DFT results

crystal & theory & mean atomic volume [Å^3/atom] \\
\hline
L21-TiNi$_2$Al & r²SCAN & 12.5 \\